rVV10 run on CS14 [No. 166], -1.5% biaxial strain in the (0001) plane finished: electron effective mass = 0.50 electron masses
mBJ run on SrCaPb [No. 62], +3.6% shear strain between [010] and [001] finished: electron effective mass = 0.28 electron masses
rVV10 run on C6Al2Cl10N2S4 [No. 2] (remark: doubtful) finished: electron effective mass = 1.82 electron masses
DFT-LDA run on Cs2SiCl5Br [No. 107] finished: electron effective mass = 0.62 electron masses
TM run on MgCN2 [No. 166], -3% uniaxial strain along [0001] finished: electron effective mass = 0.98 electron masses
DFT (PBEsol) run on Ti3Ni3PtBi4 [No. 8] (remark: doubtful: the gap is so narrow that the bands may be inverted) finished: electron effective mass = 0.57 electron masses
r2SCAN meta-GGA run on PbAu2GeO4 [I222] finished: electron effective mass = 1.33 electron masses
r2SCAN meta-GGA run on Ga2AlPSe3 [Cm], on the lattice of Ga2AlAsSe3 finished: electron effective mass = 0.15 electron masses
r2SCAN meta-GGA run on PbHfSiO5 [No. 15], +1.5% biaxial strain in the (100) plane (remark: doubtful) finished: electron effective mass = 1.43 electron masses
HSE06+D3(BJ) run on C4H20Cl6Ir2O6 [No. 2], +0.8% biaxial strain in the (001) plane (remark: doubtful) finished: electron effective mass = 3.71 electron masses
DFT (PBEsol) run on NiAs-type BaO [No. 194], -2% biaxial strain in the (10-10) plane (remark: doubtful) finished: electron effective mass = 0.52 electron masses; vs experiment: unstrained BaO (phase not stated): electron mass = 0.86 m_e (500 to 700 K, polaron, Hall mobility)
HSEsol run on C18H12N2Se2 [No. 5] (remark: doubtful) finished: electron effective mass = 3.24 electron masses
r²SCAN+D3(BJ) run on C18H10Cl2O2S2 [No. 2] (remark: doubtful) finished: electron effective mass = 5.53 electron masses
r2SCAN meta-GGA run on Li2ZnGeSe4 [I-42m] (remark: doubtful) finished: electron effective mass = 0.22 electron masses
DFT-LDA run on C9H4Cl3IO [No. 2], at 1.5 GPa (remark: doubtful) finished: electron effective mass = 2.54 electron masses
AK13 run on Cs2NaNF6 [No. 225] finished: electron effective mass = 3.88 electron masses
r2SCAN meta-GGA run on Sr2LiAgP2 [No. 25] (remark: doubtful: the gap is so narrow that the bands may be inverted) finished: electron effective mass = 0.73 electron masses
r2SCAN meta-GGA run on RuFeP4 [No. 10] finished: electron effective mass = 1.15 electron masses
DFT (PBEsol) run on Ba3SeO6 [No. 148] finished: electron effective mass = 0.60 electron masses
rVV10 run on C18H10Cl2N2 [No. 14] (remark: doubtful) finished: electron effective mass = 3.60 electron masses
DFT (PBEsol) run on Sr4Hf3O10 [I4/mmm] finished: electron effective mass = 0.48 electron masses
DFT-LDA run on C14H10Ga2Cl4O4 [No. 2] (remark: doubtful) finished: electron effective mass = 5.87 electron masses
DFT (PBEsol) run on Ag2ZnSiSSe3 [Cm] finished: electron effective mass = 0.11 electron masses
DFT-LDA run on Ca2Al2Se5 [P-3m1] finished: electron effective mass = 0.18 electron masses
r2SCAN meta-GGA run on B6PAs3Sb2 [No. 156] finished: electron effective mass = 0.33 electron masses
DFT (PBEsol) run on GeSe2 [No. 92], +3% shear strain between [100] and [001] finished: electron effective mass = 0.56 electron masses
PBEsol+D3 run on SiSSe [No. 46] finished: electron effective mass = 0.67 electron masses
HSE06 hybrid DFT run on La2CdZnAs2O2 [No. 115] finished: electron effective mass = 0.24 electron masses
r2SCAN meta-GGA run on M'-YTaO4 [No. 13], +3.6% shear strain between [010] and [001] finished: electron effective mass = 1.73 electron masses
DFT (PBEsol) run on Pb3Sc2O6 [No. 139] finished: electron effective mass = 0.41 electron masses
AK13 run on C17H22B10 [No. 2], at 1 GPa (remark: doubtful) finished: electron effective mass = 6.85 electron masses
r2SCAN meta-GGA run on InGa2Al4P7 [Imm2] (remark: doubtful) finished: electron effective mass = 0.37 electron masses